DFT results

formula	space group	theory	result
Au5Ba2Sb3	Ibam, no. 72	r2SCAN+rVV10	electrons per atom (filled shells, Ba 5p) 6.0; band centre from the Fermi level (filled shells, Ba 5p) -13.73 eV; electrons per atom (filled shells, Au 5d) 9.7; band centre from the Fermi level (filled shells, Au 5d) -4.65 eV; electrons per atom (filled shells, Sb 5s) 1.8; band centre from the Fermi level (filled shells, Sb 5s) -9.64 eV
LiMn2Na3O6	C2/m, no. 12	r2SCAN+U	electrons per atom (filled shells, Mn 3d) 4.8; band centre from the valence band top (filled shells, Mn 3d) -3.51 eV; electrons per atom (filled shells, O 2p) 5.1; band centre from the valence band top (filled shells, O 2p) -2.17 eV
P2Rb3S8Sm	P2_1, no. 4	r2SCAN+rVV10	electrons per atom (filled shells, Rb 4p) 6.0; band centre from the valence band top (filled shells, Rb 4p) -10.23 eV; electrons per atom (filled shells, Sm 5d) 1.8; electrons per atom (filled shells, P 3p) 2.8; electrons per atom (filled shells, S 3p) 4.7; band centre from the valence band top (filled shells, S 3p) -2.23 eV
BrOSeU	R3m, no. 160	r2SCAN+rVV10	electrons per atom (filled shells, Se 4p) 4.1; band centre from the valence band top (filled shells, Se 4p) -1.66 eV; electrons per atom (filled shells, Br 4p) 5.2; band centre from the valence band top (filled shells, Br 4p) -2.25 eV